Calculated properties

Formula, Space group, Functional, Energy separation between the two highest valence bands [eV]
RbAgSrCl4, P21/m, r2SCAN+rVV10, 0.02
PdRb₄P₂S₈, P-1, r2SCAN+rVV10, 0.03
C₁₄H₈O₂, P2₁/c, r2SCAN+rVV10, 0.00
Ba₈As₃PCl₄, R-3m, r2SCAN+rVV10, 0.00
Al₅Ga₄Cs₃, I-4m2, r²SCAN, 0.37
BiRbBr₄, C2/c, r2SCAN+rVV10, 0.16
TlKBr₂, P4/mmm, r2SCAN+rVV10, 1.67
GeI2, R-3m, r2SCAN+rVV10, 0.90